With DFT-r2SCAN, we obtain for an O atom (neighbours Zn at 1.94 Å (which has 3 O), Zn at 2.07 Å (4 O), In at 2.12 Å (5 O), In at 2.22 Å (6 O); 2.93 Å from the defect) at an O vacancy (charge +1; the missing O was bonded to 1 In and 3 Zn; nearest metals Zn at 1.8 Å, Zn at 2.0 Å, Zn at 2.4 Å, In at 2.6 Å and Zn at 3.1 Å) in In-Zn-O in the amorphous phase (In:Zn at. ratio 1:3) (remark: not checked against measurements; a learned potential made the glass; it may ionize in a larger cell; this form is never the stable one in HSE06) a ¹⁷O isotropic hfcc of -43.0 MHz, a principal ¹⁷O hyperfine coupling constant of smallest magnitude of -36.7 MHz, a principal ¹⁷O hyperfine coupling constant of intermediate magnitude of -37.0 MHz and a principal ¹⁷O hyperfine coupling constant of largest magnitude of -55.5 MHz.

With HSE06 on r2SCAN geometries, we obtain for an O atom (neighbours Zn at 1.97 Å (which has 5 O), In at 2.17 Å (4 O), In at 2.17 Å (5 O), In at 2.21 Å (5 O); 3.07 Å from the defect) at an O vacancy (charge +1; the missing O was bonded to 2 In, 1 Ga and 1 Zn; nearest metals In at 2.1 Å, In at 2.2 Å, Ga at 2.4 Å, Zn at 2.5 Å and In at 3.2 Å) in amorphous InGaZnO4 (a-InGaZnO4) (remark: not checked against measurements; a learned potential made the glass; this form is never the stable one in HSE06) a ¹⁷O isotropic hfcc of -82.0 MHz, a principal ¹⁷O hyperfine coupling constant of smallest magnitude of -68.0 MHz, a principal ¹⁷O hyperfine coupling constant of intermediate magnitude of -68.0 MHz and a principal ¹⁷O hyperfine coupling constant of largest magnitude of -110 MHz.

Calculations on an O atom (neighbours Ga at 1.84 Å (which has 3 O), Zn at 1.90 Å (4 O), Zn at 1.94 Å (4 O); 5.69 Å from the defect) at an O vacancy holding one H (charge 0; as H on metal; the missing O was bonded to 1 Ga and 3 Zn; nearest metals Zn at 1.7 Å, Zn at 2.0 Å, Ga at 2.2 Å, Zn at 2.3 Å and Ga at 3.3 Å) in Ga-Zn-O in the amorphous phase (Ga:Zn at. ratio 1:1) with HSE06 on r2SCAN geometries (remark: not checked against measurements; a learned potential made the glass; this form is never the stable one in HSE06) yield a ¹⁷O isotropic hfcc of -49.7 MHz, a principal ¹⁷O hyperfine coupling constant of smallest magnitude of -38.1 MHz, a principal ¹⁷O hyperfine coupling constant of intermediate magnitude of -38.7 MHz and a principal ¹⁷O hyperfine coupling constant of largest magnitude of -72.5 MHz.

With LAK on r2SCAN geometries, we obtain for an O atom (neighbours Ga at 1.84 Å (which has 3 O), Ga at 1.92 Å (4 O), In at 2.12 Å (6 O); 2.73 Å from the defect) at an O vacancy (charge +1; the missing O was bonded to 3 In and 1 Ga; nearest metals Ga at 1.8 Å, In at 2.3 Å, In at 2.6 Å, In at 2.7 Å and In at 3.7 Å) in a-In–Ga–Zn–O with cation ratio In:Ga:Zn = 3:2:1 (remark: not checked against measurements; a learned potential made the glass; this form is never the stable one in HSE06) a ¹⁷O isotropic hfcc of -74.8 MHz, a principal ¹⁷O hyperfine coupling constant of smallest magnitude of -65.2 MHz, a principal ¹⁷O hyperfine coupling constant of intermediate magnitude of -65.5 MHz and a principal ¹⁷O hyperfine coupling constant of largest magnitude of -93.8 MHz.

With LAK on r2SCAN geometries, we obtain for an O atom (neighbours Zn at 1.97 Å (which has 3 O), Zn at 2.03 Å (4 O), In at 2.17 Å (5 O), In at 2.43 Å (4 O); 3.01 Å from the defect) at an O vacancy (charge +1; the missing O was bonded to 1 In and 2 Zn; nearest metals Zn at 1.9 Å, In at 2.0 Å, Zn at 2.4 Å, Zn at 2.8 Å and In at 3.4 Å) in a-In–Ga–Zn–O with cation ratio In:Ga:Zn = 1:1:2 (remark: not checked against measurements; a learned potential made the glass; this form is never the stable one in HSE06) a ¹⁷O isotropic hfcc of -76.0 MHz, a principal ¹⁷O hyperfine coupling constant of smallest magnitude of -64.0 MHz, a principal ¹⁷O hyperfine coupling constant of intermediate magnitude of -65.0 MHz and a principal ¹⁷O hyperfine coupling constant of largest magnitude of -100 MHz.

With LAK on r2SCAN geometries, we obtain for an O atom (neighbours Ga at 1.84 Å (which has 3 O), Ga at 1.86 Å (4 O), Zn at 1.97 Å (4 O); 2.79 Å from the defect) at an O vacancy (charge +1; the missing O was bonded to 2 Ga and 1 Zn; nearest metals Ga at 1.6 Å, Zn at 2.0 Å, Ga at 2.5 Å, Zn at 2.9 Å and Ga at 3.1 Å) in Ga-Zn-O in the amorphous phase (Ga:Zn at. ratio 2:1) (remark: not checked against measurements; a learned potential made the glass; this form is never the stable one in HSE06) a ¹⁷O isotropic hfcc of -61.6 MHz, a principal ¹⁷O hyperfine coupling constant of smallest magnitude of -52.8 MHz, a principal ¹⁷O hyperfine coupling constant of intermediate magnitude of -53.1 MHz and a principal ¹⁷O hyperfine coupling constant of largest magnitude of -79.0 MHz.

With LAK on r2SCAN geometries, we obtain for an O atom (neighbours Ga at 1.94 Å (which has 4 O), Ga at 2.04 Å (5 O), In at 2.05 Å (3 O); 3.24 Å from the defect) at an O vacancy holding one H (charge 0; as H on metal; the missing O was bonded to 3 Ga; nearest metals Ga at 1.8 Å, In at 2.0 Å, Ga at 2.7 Å, Ga at 3.3 Å and Ga at 3.4 Å) in In-Ga-O in the amorphous phase (In:Ga at. ratio 1:1) (remark: not checked against measurements; a learned potential made the glass; this form is never the stable one in HSE06) a ¹⁷O isotropic hfcc of -20.5 MHz, a principal ¹⁷O hyperfine coupling constant of smallest magnitude of -11.0 MHz, a principal ¹⁷O hyperfine coupling constant of intermediate magnitude of -11.2 MHz and a principal ¹⁷O hyperfine coupling constant of largest magnitude of -39.1 MHz.

With HSE06 on r2SCAN geometries, we obtain for an O atom (neighbours Ga at 1.85 Å (which has 4 O), Ga at 1.97 Å (5 O), Ga at 1.99 Å (5 O); 1.47 Å from the defect) at an O vacancy (charge +1; the missing O was bonded to 3 Ga; nearest metals Ga at 1.7 Å, Ga at 2.1 Å, Ga at 2.4 Å, Ga at 3.2 Å and Ga at 3.4 Å) in amorphous Ga2O3 (remark: not checked against measurements; a learned potential made the glass; this form is never the stable one in HSE06) a ¹⁷O isotropic hfcc of -107 MHz, a principal ¹⁷O hyperfine coupling constant of smallest magnitude of -95.0 MHz, a principal ¹⁷O hyperfine coupling constant of intermediate magnitude of -95.0 MHz and a principal ¹⁷O hyperfine coupling constant of largest magnitude of -133 MHz.

Calculations on an O atom (neighbours Zn at 1.96 Å (which has 4 O), Zn at 1.97 Å (4 O), Zn at 1.98 Å (4 O), Zn at 2.10 Å (4 O); 2.47 Å from the defect) at interstitial H (charge 0; as H on metal; nearest metals Zn at 1.7 Å, In at 2.3 Å, Zn at 2.5 Å, Ga at 2.6 Å and Ga at 3.2 Å) in amorphous In-Ga-Zn oxide (In:Ga:Zn = 1:3:6) with LAK on r2SCAN geometries (remark: a learned potential made the glass; the structure isn't a minimum in HSE06; this form is never the stable one in HSE06) yield a ¹⁷O isotropic hfcc of -34.9 MHz, a principal ¹⁷O hyperfine coupling constant of smallest magnitude of -21.8 MHz, a principal ¹⁷O hyperfine coupling constant of intermediate magnitude of -21.9 MHz and a principal ¹⁷O hyperfine coupling constant of largest magnitude of -61.0 MHz.

With HSE06 on r2SCAN geometries, we obtain for an O atom (neighbours Zn at 1.95 Å (which has 4 O), In at 2.09 Å (4 O), In at 2.14 Å (5 O), In at 2.24 Å (7 O); 3.15 Å from the defect) at an O vacancy (charge +1; the missing O was bonded to 2 In, 1 Ga and 1 Zn; nearest metals Zn at 1.6 Å, In at 1.9 Å, In at 2.4 Å, Ga at 2.6 Å and Ga at 3.7 Å) in amorphous In-Ga-Zn oxide (In:Ga:Zn = 2:3:1) (remark: not checked against measurements; a learned potential made the glass; it may ionize in a larger cell; this form is never the stable one in HSE06) a ¹⁷O isotropic hfcc of -66.7 MHz, a principal ¹⁷O hyperfine coupling constant of smallest magnitude of -56.1 MHz, a principal ¹⁷O hyperfine coupling constant of intermediate magnitude of -56.4 MHz and a principal ¹⁷O hyperfine coupling constant of largest magnitude of -87.6 MHz.

With DFT-r2SCAN, we obtain for an O atom (neighbours In at 2.10 Å (which has 6 O), In at 2.12 Å (4 O), In at 2.18 Å (6 O); 3.3 Å from the defect) at an O vacancy (charge +1; the missing O was bonded to 2 In and 2 Zn; nearest metals Zn at 1.9 Å, In at 2.0 Å, In at 2.1 Å, Zn at 2.3 Å and Zn at 3.1 Å) in In-Zn-O in the amorphous phase (In:Zn at. ratio 1:1) (remark: not checked against measurements; a learned potential made the glass; it may ionize in a larger cell; this form is never the stable one in HSE06) a ¹⁷O isotropic hfcc of -33.5 MHz, a principal ¹⁷O hyperfine coupling constant of smallest magnitude of -24.1 MHz, a principal ¹⁷O hyperfine coupling constant of intermediate magnitude of -24.4 MHz and a principal ¹⁷O hyperfine coupling constant of largest magnitude of -52.0 MHz.

With LAK on r2SCAN geometries, we obtain for an O atom (neighbours Ga at 1.84 Å (which has 5 O), Zn at 1.93 Å (4 O), Zn at 1.96 Å (4 O); 2.49 Å from the defect) at interstitial H (charge 0; as H on metal; nearest metals Zn at 1.8 Å, Ga at 1.9 Å, Ga at 2.8 Å, Ga at 2.8 Å and Zn at 3.1 Å) in amorphous In-Ga-Zn oxide (In:Ga:Zn = 1:3:2) (remark: a learned potential made the glass; this form is never the stable one in HSE06) a ¹⁷O isotropic hfcc of -16.3 MHz, a principal ¹⁷O hyperfine coupling constant of smallest magnitude of 4.5 MHz, a principal ¹⁷O hyperfine coupling constant of intermediate magnitude of 5.2 MHz and a principal ¹⁷O hyperfine coupling constant of largest magnitude of -58.8 MHz.

With DFT-r2SCAN, we obtain for an O atom (neighbours Ga at 1.89 Å (which has 5 O), Ga at 2.00 Å (6 O), In at 2.12 Å (4 O), Ga at 2.25 Å (6 O); 4.35 Å from the defect) at an O vacancy holding one H (charge 0; as H on metal; the missing O was bonded to 3 Ga; nearest metals Ga at 1.8 Å, Ga at 1.9 Å, Ga at 2.2 Å, Ga at 3.3 Å and In at 3.9 Å) in In-Ga-O in the amorphous phase (In:Ga at. ratio 1:5) (remark: not checked against measurements; a learned potential made the glass; the structure isn't a minimum in HSE06; this form is never the stable one in HSE06) a ¹⁷O isotropic hfcc of -85.0 MHz, a principal ¹⁷O hyperfine coupling constant of smallest magnitude of -67.0 MHz, a principal ¹⁷O hyperfine coupling constant of intermediate magnitude of -67.0 MHz and a principal ¹⁷O hyperfine coupling constant of largest magnitude of -122 MHz.

With HSE06 on r2SCAN geometries, we obtain for an O atom (neighbours Zn at 1.97 Å (which has 4 O), Zn at 2.05 Å (4 O), Zn at 2.07 Å (4 O), In at 2.18 Å (3 O); 2.74 Å from the defect) at an O vacancy holding one H (charge 0; as H on metal; the missing O was bonded to 1 In and 2 Zn; nearest metals In at 1.7 Å, Zn at 2.2 Å, Zn at 2.5 Å, Zn at 2.6 Å and Zn at 3.1 Å) in amorphous In-Zn oxide (In:Zn = 1:5) (remark: not checked against measurements; a learned potential made the glass; this form is never the stable one in HSE06) a ¹⁷O isotropic hfcc of -33.5 MHz, a principal ¹⁷O hyperfine coupling constant of smallest magnitude of -18.7 MHz, a principal ¹⁷O hyperfine coupling constant of intermediate magnitude of -19.0 MHz and a principal ¹⁷O hyperfine coupling constant of largest magnitude of -62.8 MHz.

Calculations on an O atom (neighbours Ga at 1.83 Å (which has 3 O), Zn at 1.88 Å (4 O), In at 2.08 Å (5 O); 3.28 Å from the defect) at an O vacancy (charge +1; the missing O was bonded to 2 Ga and 1 Zn; nearest metals Zn at 1.8 Å, Ga at 1.9 Å, Ga at 2.3 Å, Ga at 2.9 Å and Ga at 3.6 Å) in a-In–Ga–Zn–O with cation ratio In:Ga:Zn = 1:2:1 with LAK on r2SCAN geometries (remark: not checked against measurements; a learned potential made the glass; this form is never the stable one in HSE06) yield a ¹⁷O isotropic hfcc of -61.5 MHz, a principal ¹⁷O hyperfine coupling constant of smallest magnitude of -52.5 MHz, a principal ¹⁷O hyperfine coupling constant of intermediate magnitude of -52.8 MHz and a principal ¹⁷O hyperfine coupling constant of largest magnitude of -79.2 MHz.

With HSE06 on r2SCAN geometries, we obtain for an O atom (neighbours Ga at 1.91 Å (which has 4 O), Zn at 2.00 Å (4 O), Zn at 2.08 Å (4 O), In at 2.31 Å (5 O); 2.37 Å from the defect) at interstitial H (charge 0; as H on metal; nearest metals Zn at 1.7 Å, Zn at 2.0 Å, In at 3.1 Å, Ga at 3.1 Å and Zn at 3.3 Å) in a-In–Ga–Zn–O with cation ratio In:Ga:Zn = 2:1:2 (remark: a learned potential made the glass; the structure isn't a minimum in HSE06; this form is never the stable one in HSE06) a ¹⁷O isotropic hfcc of -47.0 MHz, a principal ¹⁷O hyperfine coupling constant of smallest magnitude of -18.0 MHz, a principal ¹⁷O hyperfine coupling constant of intermediate magnitude of -18.0 MHz and a principal ¹⁷O hyperfine coupling constant of largest magnitude of -104 MHz.

With HSE06 on r2SCAN geometries, we obtain for an O atom (neighbours Ga at 1.82 Å (which has 4 O), Ga at 1.85 Å (3 O), Zn at 1.89 Å (4 O); 2.93 Å from the defect) at an O vacancy (charge +1; the missing O was bonded to 1 In and 2 Ga; nearest metals Ga at 1.7 Å, Ga at 2.2 Å, In at 2.5 Å, Ga at 3.1 Å and Ga at 3.4 Å) in a-In–Ga–Zn–O with cation ratio In:Ga:Zn = 1:4:1 (remark: not checked against measurements; a learned potential made the glass; this form is never the stable one in HSE06) a ¹⁷O isotropic hfcc of -48.5 MHz, a principal ¹⁷O hyperfine coupling constant of smallest magnitude of -35.8 MHz, a principal ¹⁷O hyperfine coupling constant of intermediate magnitude of -36.5 MHz and a principal ¹⁷O hyperfine coupling constant of largest magnitude of -73.1 MHz.

Calculations on an O atom (neighbours Ga at 1.84 Å (which has 3 O), In at 2.13 Å (5 O), In at 2.41 Å (6 O); 3.22 Å from the defect) at an O vacancy (charge +1; the missing O was bonded to 2 In, 1 Ga and 1 Zn; nearest metals Ga at 1.9 Å, In at 2.4 Å, In at 2.5 Å, Zn at 2.5 Å and In at 3.6 Å) in a-In–Ga–Zn–O with cation ratio In:Ga:Zn = 3:1:1 with DFT-r2SCAN (remark: not checked against measurements; a learned potential made the glass; it may ionize in a larger cell; this form is never the stable one in HSE06) yield a ¹⁷O isotropic hfcc of -60.4 MHz, a principal ¹⁷O hyperfine coupling constant of smallest magnitude of -55.5 MHz, a principal ¹⁷O hyperfine coupling constant of intermediate magnitude of -55.7 MHz and a principal ¹⁷O hyperfine coupling constant of largest magnitude of -69.9 MHz.

Calculations on an O atom (neighbours Ga at 1.79 Å (which has 3 O), Ga at 1.92 Å (5 O), Ga at 2.02 Å (5 O); 3.16 Å from the defect) at an O vacancy holding one H (charge 0; as H on metal; the missing O was bonded to 2 Ga and 1 Zn; nearest metals Ga at 1.8 Å, Ga at 2.0 Å, Zn at 2.4 Å, Ga at 3.1 Å and Ga at 3.1 Å) in amorphous Ga-Zn oxide (Ga:Zn = 5:1) with HSE06 on r2SCAN geometries (remark: not checked against measurements; a learned potential made the glass; this form is never the stable one in HSE06) yield a ¹⁷O isotropic hfcc of -32.3 MHz, a principal ¹⁷O hyperfine coupling constant of smallest magnitude of -15.4 MHz, a principal ¹⁷O hyperfine coupling constant of intermediate magnitude of -16.3 MHz and a principal ¹⁷O hyperfine coupling constant of largest magnitude of -65.3 MHz.